Calculated properties

The reaction Si-CH3 + NH3 → Si-NH2 + CH4 of one molecule with one Si-CH3 bond in hydrogenated amorphous silicon carbonitride (SiCN:H) with 39% H (modelled as Si36N22C28H54) (at one 1.87 Å bond picked as typical, with the attacked Si bonded to 2 N and 2 C, and the leaving C to 3 H and 1 Si at angles of 107°, 111° and 115° to the bond) was studied in rev-vdW-DF2 on r2SCAN+rVV10 geometries (remark: the same calculation in r2SCAN+rVV10 missed its lab check on reaction energies; the glass is a bond-switching model), where its reaction energy E_rxn (w.r.t. the isolated molecule and bare glass, by-product outgassed, negative if downhill) equals -0.67 eV.

Within detailed balance with unit sticking on rev-vdW-DF2, CH₃CHCH₂* on Hf/N-terminated HfN(100) (remark: this method missed its lab check on binding energies; the program warned about an electronic state) is found to have a log10 of the desorption rate constant in s⁻¹ at 200 °C of 7.3, a log10 of the desorption rate constant in s⁻¹ at 300 °C of 9.0 and a log10 of the desorption rate constant in s⁻¹ at 400 °C of 10.2.

an O vacancy near the interface of nitrided SiO2 on Si(001) (1.1 Å into the Si from interface 1, total charge 0, reaction: Si-Si + H2 → Si-H + H-Si) was studied in HSE (remark: one path at one site in one model; not checked against measurements), where its formation energy of the initial state from the neutral site and gas-phase H₂ equals 0.61 eV, its ETS − E(site⁰) − E(H₂, gas) equals 2.49 eV and its EFS relative to neutral site + H₂(g) equals 0.77 eV.

Within ωB97M-V/SMD//B3LYP-D4, the aqueous cleavage of the Hf-O bond of HfF3-OSi(OH)3 (a cluster model of a silicate of Hf) by acid hydrolysis with H3O⁺ (explicit solvation by 3 extra waters, 1 molar etchant, hydrolytic mechanism) (remark: this method missed its lab check; the change with temperature is unreliable; the metal has fewer neighbors than in many solids, so may react far more easily than its film; the metal may hold too few waters; ωB97M-V's barriers on metals are below measured ones; forms with a further bridge, which can be much lower, were left out) is found to have a maximum Gibbs energy rise from the reactants or any minimum to a later transition state at 80 °C of 29.2 kJ mol⁻¹, a log10 of the Eyring rate constant per bond (s⁻¹) at 80 °C and 1 M etchant of 8.5, a maximum Gibbs energy rise from the reactants or any minimum to a later transition state at 160 °C of 30.7 kJ mol⁻¹ and a log10 of the Eyring rate constant per bond (s⁻¹) at 160 °C and 1 M etchant of 9.2.

Within r²SCAN, O on C's site next to interstitial O in 4H-SiC in P63mc (4H polytype, charge +2, on the C site with 4 Si at 1.88 to 1.90 Å) (remark: such values missed their lab check) is found to have an initial-state chemical shift of the carbon 1s binding energy for one atom 3.8 Å from the centre of the defect, referenced to the perfect lattice of 0.83 eV.

a slab model of the orthorhombic Pca21 Hf₀.₅Zr₀.₅O₂ (111) surface (free-standing, 5 cation layers) (polar axis c, Hf and Zr in alternate planes, at -3% biaxial strain, with 1 × (OH⁻ added on the positive face and H⁺ added on the negative face) per 43 Å² cell) was studied in PBEsol on r2SCAN+rVV10 geometries (remark: not checked against measurements; sensitive to the arrangement of H), where its E_vac(P+ face) − E_vac(P− face) equals 0.06 eV.

A Ga atom (bonded to 4 O; 3.28 Å from the defect) at interstitial H (charge -1; as H on metal; nearest metals In at 1.8 Å, Zn at 2.7 Å, Zn at 2.7 Å, Ga at 2.9 Å and Ga at 3.3 Å) in a-InGaZnO₄ at a low density of 5.24 g/cm³ was studied in LAK on r2SCAN geometries (remark: such values missed their lab check; a learned potential made the glass; usually not the lowest form at this charge), where its C_Q(⁷¹Ga) equals 22.7 MHz.

polar orthorhombic (Pca21) HfO₂ with Ti on 25% of the cation sites (zero pressure, single Hf₂₄Ti₈O₆₄ SQS realization, uniform (no nucleation or domain walls) switching through the tetragonal phase) was studied in LDA (remark: not checked against measurements; the tetragonal structure is no minimum here, so the path may pass by others), where its ΔEsw (switching barrier) equals 64.2 meV per formula unit, its energy of the switched state referenced to the as-built state, dopants staying on the same sites equals -6.5 meV per formula unit and its Ps = ΔP/2 along the c axis equals 59.6 μC/cm².

Within HSE, H_i point defect near the interface of a-HfO₂ on a-InGaZnO₄ (6.8 Å into the amorphous InGaZnO4 from interface 1, bonded to 1 O at charge +1, bonded to 1 O at charge -1, Fermi level at the VBM of amorphous InGaZnO4, against H2 molecules) (remark: one site in one model; the H stays a proton, with its electrons on the stack's own atoms; not checked against measurements) is found to have a formation energy (q = -1) of 3.36 eV.

Within HSE, Li and Ta co-doped wurtzite GaN (12.5% and 12.5% of cation sites, respectively) (zero pressure, one Ga₃₆Li₆Ta₆N₄₈ SQS, single-domain state) (remark: not checked against measurements) is found to have a piezoelectric constant e31 of -0.51 C/m2, a piezoelectric constant e15 of -0.18 C/m2 and a clamped-film piezoelectric coefficient e31,f of -0.35 C/m2.

Within GGA-PBEsol, Au diffusion along the Σ5(210)[001] STGB in fcc Cu (remark: the same calculation in r2SCAN missed its lab check) is found to have a ΔE_sub of Au relative to the most stable Au state there of 0.00 eV, an energy of the Au_Cu–v_Cu pair above the most favourable Au configuration there of 0.28 eV and an energy of the Au interstitial/interstitialcy relative to the lowest-energy Au configuration there of 0.30 eV.

Within rev-vdW-DF2, an adlayer of atomic F on Co/Si-terminated CoSi2(110) (1.21 nm² cell) (remark: not checked against measurements; the surface itself rearranges; lies above a mixture of thinner and denser layers in rev-vdW-DF2) is found to have an average formation energy per adsorbate at a coverage of 7.4 nm⁻², relative to gas-phase F₂ of -3.76 eV.

the gas-phase reaction HfCpCl3 → HfCl3 + Cp was studied in PBE0-D3(BJ) (remark: not checked against measurements), where its bond-breaking enthalpy at 298 K equals 425.3 kJ mol⁻¹ and its entropy change of the reaction at 298 K and 1 bar equals 214 J/(mol K).

Si(CH₃)₃(OC(CH₃)(CHC(CH₃)(O)))/Ru(0001) was studied in RPBE//rev-vdW-DF2 (remark: the same calculation in rev-vdW-DF2 missed its lab check), where its E_ads (negative if bound) equals 0.18 eV and its ΔE_form (ref. CH₄(g), H₂O(g), SiH₄(g), H₂(g)) equals 7.26 eV.

gaseous VCl2⁻ (quintet, anion of: vanadium dichloride) was studied in ωB97X-D3(BJ), where its harm. freq. (mode 1/4, ascending) equals 34 cm^-1, its harm. freq. (mode 2/4, ascending) equals 77 cm^-1, its harm. freq. (mode 3/4, ascending) equals 259 cm^-1 and its harm. freq. (mode 4/4, ascending) equals 369 cm^-1.

The etch step (*Ge)2(*GeH)GeH + HCl(g) → (*Ge)(*GeH)GeHCl + *GeH (HCl breaking the Ge-Ge back bond) on H/Ge(100)-(2×1) with H-Ge-Ge-H dimers (1.28 nm² surface cell) was studied in HSE06-D3(BJ)//r2SCAN+rVV10 with a ωB97M-V cluster correction (remark: not checked against measurements), where its reactant adsorption energy (negative if bound) equals -0.21 eV and its product energy minus the sum of the isolated reactant energies equals 0.14 eV.